Calculated properties

Formula	Space group	Case	Theory	Remark	Relaxation volume in charge state 0 [Å3]	Strain derivative of the formation energy in charge state 0 under tensile biaxial strain in the (001) plane [meV/%]	Formation energy change per unit tensile strain under [100] uniaxial stress, defect charge 0 [meV/%]
monoclinic HfO2	P21/c	Sc on Hf's site next to Ta on Hf's site, in its lowest form at each charge	HSEsol	not checked against measurements	-3.9	72	19